Calculated properties

| Formula | Space group | Case | Method | Density of states within about 0.2 eV of the Fermi level [states/eV per atom] |
|---|---|---|---|---|
| Rh7Ir | Fm-3m, no. 225 | - | r²SCAN+SOC | 1.241 |
| Zr2HfS2Se2Te2 | Cm, no. 8 | (001) biaxial strain, ε = -1.2% | HSE06+D3(BJ) | 0.063 |